Calculated properties

Within r2SCAN meta-GGA, La2 O5 Zr1 (Pnma) is found to have an electron effective mass along [100] of 1.4 m0, a conduction-band effective mass along b of 2.4 m0 and an electron m* (∥ c) of 30 m0.
Na2BiInBr6 (R3) was studied in r²SCAN+rVV10, where its formation energy per atom equals -1.17 eV/atom.
Within r2SCAN meta-GGA, Ga3 In1 Pd4 (R3) is found to have a compression modulus of 137 GPa.
As2 Sc3 Se1 (Immm) was studied in r2SCAN meta-GGA, where its average Bader charge of Sc equals 1.66 e, its average Bader charge of As equals -1.77 e and its average Bader charge of Se equals -1.43 e.
Within HSE06 hybrid DFT, B36 C1 Ca3 Si9 (R3m) is found to have a theoretical VBM–CBM gap of 2.42 eV.
Within r2SCAN meta-GGA, C3 In3 Mo2 V4 (C2/c) is found to have an In 5p PDOS per atom integrated over occupied states of 2.3, an occupied In 5p band centre relative to E_F of -3.74 eV, a C 2p PDOS per atom integrated over occupied states of 3.2 and an occupied C 2p band centre relative to E_F of -4.99 eV.
Within r²SCAN+rVV10 shifted to the HSE06 gap, Ra1 Se3 (P-421m) is found to have a theoretical absorption onset energy minus bandgap of 0.20 eV, a direct-transition absorption onset at α = 10 × 10⁴ cm⁻¹ of 3.00 eV, a direct-transition absorption coefficient α(589 nm) of 0.78 per μm and a theoretical maximum power conversion efficiency of a 0.5 μm thick solar cell from direct absorption of 17.3 %.
Within r2SCAN meta-GGA, Hf2Rh2In (P4/mbm) is found to have a resistivity × MFP, worst axis of 16.0 ×10⁻¹⁶ Ω m².
Se1 Sn1 Te1 Tl2 (P21/m) was studied in r²SCAN+rVV10, where its average volume per atom equals 32.7 Å3/atom.
Al1 Be1 Ga1 Se4 (I-4) was studied in r2SCAN meta-GGA, where its in-plane (ab) electron effective mass equals 0.47 m0 and its electron m* (∥ c) equals 0.52 m0.
Within r2SCAN meta-GGA, Na2 Np1 O6 Rb3 (C2/m) is found to have a ΔE_hull of 30 meV/atom, an atomisation energy per atom of 4.33 eV/atom, a density of 5.23 g/cc and a ΔH_f (incl. SOC) of -2.210 eV/atom.
Within r²SCAN+rVV10, Tl2Cd3Br8 (C2/m) is found to have an average Bader charge of Tl of 0.71 e, an average Bader charge of Cd of 1.09 e and an average Bader charge of Br of -0.59 e.
Cs1 K1 Re1 S4 (P21/m) was studied in r²SCAN+rVV10, where its Drude plasma frequency equals 0.69 eV, its root-mean-square Fermi velocity equals 1.19 ×10⁵ m/s, its ρ_0λ product equals 134 ×10⁻¹⁶ Ω m², its min. plasma freq. equals 0.50 eV, its maximum plasma frequency equals 0.89 eV and its resistivity–mean free path product along the best axis equals 86.1 ×10⁻¹⁶ Ω m².
La2 Sn2 Sr1 (P4/mbm) was studied in r2SCAN meta-GGA, where its Sr-site V_zz equals 14.0 ×10²¹ V/m², its quadrupole asymmetry parameter for strontium equals 0.00, its unsigned quadrupole coupling constant (QCC) of Sr equals 103 MHz, its position of the highest-frequency peak in the strontium NQR spectrum equals 17.2 MHz, its La-site V_zz equals -13.2 ×10²¹ V/m² and its quadrupole asymmetry parameter for lanthanum equals 0.55.
Within r2SCAN meta-GGA, In1 O8 P2 Sr1 (C2/m) is found to have an O 2p PDOS per atom integrated over occupied states of 5.0 and an occupied O 2p band centre relative to E_F of -2.49 eV.
Within r2SCAN meta-GGA, CaH4P2O8 (P-1) is found to have an elastic modulus c24 of 15.7 GPa, an elastic modulus c25 of 1.1 GPa, an elastic modulus c26 of 3.4 GPa, an elastic modulus c34 of 21.7 GPa, an elastic modulus c35 of 0.7 GPa and an elastic modulus c36 of 9.4 GPa.
Within r2SCAN meta-GGA, LaRhAuSn2 (P4/nmm) is found to have a real part ε_1 of the complex permittivity for 633 nm light of -1.8 and an imaginary part of the dielectric function at 633 nm of 13.
Sr3Au4 (Immm) was studied in r2SCAN meta-GGA, where its avg. Bader vol. (Sr) equals 20.3 Å^3 and its avg. Bader vol. (Au) equals 33.9 Å^3.
Within r2SCAN meta-GGA, Co2 Cu1 N1 Ni1 (P4/mmm) is found to have a magnetization of 0.84 T and a spin polarization P at the Fermi energy of -63 %.
Within HSE06 hybrid DFT, F6 Ir1 Mg1 (P312) is found to have a maximum absolute site-projected moment within Ir spheres of 0.55 μ_B.
iron germanide (FeGe) (Pnma) was studied in r2SCAN meta-GGA, where its absorption cross section per unit volume of a small sphere in water from 400 to 700 nm equals 15 μm²/μm³ and its absorption cross section per unit volume of a small sphere in water from 700 to 1350 nm equals 5.1 μm²/μm³.
Within r²SCAN+rVV10, Cs2KNaTe2 (Ibam) is found to have a theoretical VBM–CBM gap of 2.56 eV.
Within r²SCAN+rVV10, C14H10N4S2 (P21/c) is found to have a conduction-band effective mass along b of 3.0 m0, a conduction-band effective mass at 9° from the c axis of 8.2 m0 and an electron effective mass at 9° from the normal to the bc plane of 20 m0.
Within r2SCAN meta-GGA, La2Pd5Zn (I4mm) (remark: elastically unstable) is found to have an elastic modulus c11 of 46.2 GPa, an elastic modulus c12 of 158 GPa, an elastic modulus c13 of 55.0 GPa, an elastic modulus c33 of 97.3 GPa, an elastic modulus c44 of 12.4 GPa and an elastic modulus c66 of 15.3 GPa.